At the r²SCAN+rVV10 shifted to the HSE06 gap level, Pb2CeF8 (C2/m) shows a real part of the refractive index for E ∥ b at 589 nm of 1.92, a n at 589 nm along the indicatrix axis 54° from the crystallographic c axis of 1.97 and a refractive index at 589 nm for light polarized at 34° to a of 2.02.

According to DFT-r2SCAN, GePt₉Ti₂ (P4/mmm) has an average Ti Bader charge of 1.71 e, an average Pt Bader charge of -0.46 e and an average Ge Bader charge of 0.73 e.

At the r²SCAN+rVV10 level, Ba5Cd2Sb5F (Cmcm) shows an interband part of Im ε(ω) at a photon energy of 3 eV of 16 and an interband part of Im ε(ω) at a photon energy of 5 eV of 6.0.

At the r²SCAN shifted to the HSE06 gap level, BaF₆KTl (P-31c) shows a long-wavelength refractive index of 1.47, an electronic part of the relative permittivity (εel) of 2.16, an optical constant n at 589 nm of 1.48, a Δn (long-wavelength limit) of 0.016, an optical birefringence at 589 nm of 0.017 and a νd of 55.